NaAuPbSe2 (P-1, no. 2), Au_i^{0}, 30-atom supercell, referenced to the pure elements
functional: SCAN+rVV10
remark: doubtful: it includes the strain energy of another functional's geometry
defect formation enthalpy ΔH_f: 1.39 eV

TiNbCo4Al2 (P-4m2, no. 115), Al_Ti^{0}, 32-atom supercell, referenced to the pure elements
functional: MACE-MPA-0 (machine-learned potential)
defect formation enthalpy ΔH_f: 0.12 eV

HfPt2Ag (P4/mmm), neutral C interstitial, 32-atom cell, from the pure elements
functional: DFT (r2SCAN)
defect formation enthalpy ΔH_f: 2.38 eV

In3Ga5Se6S2 (Pm), neutral In-on-Ga antisite (site 2 of 5), 32-atom cell, from the pure elements
functional: DFT-LDA
remark: doubtful: it includes the strain energy of another functional's geometry
defect formation enthalpy ΔH_f: 0.11 eV

Ti2FeAl3 (P6_3/mmc, no. 194), Fe_Ti^{0}, 36-atom supercell, referenced to the pure elements
functional: MACE-MPA-0 (machine-learned potential)
defect formation enthalpy ΔH_f: 1.25 eV

YMn2Ga2C (P4/mmm), neutral Y interstitial, 24-atom cell, from the pure elements
functional: DFT (PBEsol)
defect formation enthalpy ΔH_f: 7.03 eV

Pd3Au2In2 (R-3m, no. 166), Vac_Pd^{0} (14-fold site), 28-atom supercell, referenced to the pure elements
functional: DFT (r2SCAN)
defect formation enthalpy ΔH_f: 1.08 eV

NiCo2Te4 (I4_1/amd, no. 141), Vac_Co^{0}, 28-atom supercell, referenced to the pure elements
functional: DFT (r2SCAN)
defect formation enthalpy ΔH_f: 1.35 eV

Hf2Ti3Nb3C4 (P3m1, no. 156), Vac_Ti^{0} (site 1 of 3), 48-atom supercell, referenced to the pure elements
functional: hybrid DFT (HSE06)
remark: doubtful: it includes the strain energy of another functional's geometry
defect formation enthalpy ΔH_f: 4.74 eV

TaNbP2 (Pc, no. 7), Vac_Nb^{0} (site 2 of 2), 32-atom supercell, referenced to the pure elements
functional: DFT (PBEsol)
defect formation enthalpy ΔH_f: 4.89 eV

MgAuSe2O6 (P-1), neutral O interstitial, 30-atom cell, from the pure elements
functional: SevenNet-l3i5 (machine-learned potential)
defect formation enthalpy ΔH_f: -0.12 eV

HfTaSSe3 (P3m1), neutral Ta-on-Hf antisite, 24-atom cell, from the pure elements
functional: DFT-LDA
remark: doubtful: it includes the strain energy of another functional's geometry
defect formation enthalpy ΔH_f: 1.61 eV

Mg5Zn3O8 (P2/m), neutral O vacancy (site 2 of 4), 32-atom cell, from the pure elements
functional: DFT (PBEsol)
defect formation enthalpy ΔH_f: 5.26 eV

Sc3Ni8In (R3m), neutral Ni-on-Sc antisite (next to 12 Ni and 4 Sc), 36-atom cell, from the pure elements
functional: hybrid DFT (HSE06)
remark: doubtful: it includes the strain energy of another functional's geometry
defect formation enthalpy ΔH_f: 1.14 eV

MgZn7S4Se4 (P3m1), neutral S vacancy (site 1 of 4), 48-atom cell, from the pure elements
functional: hybrid DFT (HSE06)
remark: doubtful: it includes the strain energy of another functional's geometry
defect formation enthalpy ΔH_f: 3.99 eV

RbBrCl2 (P63/mmc), neutral Kr interstitial, 32-atom cell, from the pure elements
functional: BEEF-vdW
remark: doubtful: it includes the strain energy of another functional's geometry
defect formation enthalpy ΔH_f: -0.09 eV

HfTaPd6 (P6_3/mmc, no. 194), Pd_Hf^{0}, 32-atom supercell, referenced to the pure elements
functional: hybrid DFT (HSE06)
remark: doubtful: it includes the strain energy of another functional's geometry
defect formation enthalpy ΔH_f: 2.67 eV

V8Rh (I4/mmm, no. 139), Rh_V^{0} (next to 8 V), supercell of 27 atoms, under rhodium-rich conditions
functional: DFT (PBEsol)
defect formation enthalpy ΔH_f: -1.46 eV

YPt6B2 (P6/mmm, no. 191), Vac_Y^{0}, 54-atom supercell, referenced to the pure elements
functional: SCAN+rVV10
remark: doubtful: it includes the strain energy of another functional's geometry
defect formation enthalpy ΔH_f: 6.52 eV

AuInSb (F-43m, no. 216), Vac_Sb^{0}, 48-atom supercell, referenced to the pure elements
functional: hybrid DFT (HSE06)
remark: doubtful: it includes the strain energy of another functional's geometry
defect formation enthalpy ΔH_f: -0.42 eV

HfTiN2 (P6_3/mmc, no. 194), Ti_Hf^{0}, 32-atom supercell, referenced to the pure elements
functional: DFT (PBEsol)
defect formation enthalpy ΔH_f: 0.09 eV

Ge7Si (P2_1/m, no. 11), Si_Ge^{0} (site 5 of 7), supercell of 64 atoms, under germanium-rich conditions
functional: hybrid DFT (HSE06)
remark: doubtful: it includes the strain energy of another functional's geometry
defect formation enthalpy ΔH_f: -0.12 eV

HfZr2S4Se2 (P-3m1, no. 164), Se_S^{0} (next to 3 Zr), 36-atom supercell, referenced to the pure elements
functional: r²SCAN+D3(BJ)
defect formation enthalpy ΔH_f: 0.50 eV

Ba2Pd3In (R-3m, no. 166), N_i^{0}, 24-atom supercell, referenced to the pure elements
functional: DFT-LDA
remark: doubtful: it includes the strain energy of another functional's geometry
defect formation enthalpy ΔH_f: -0.67 eV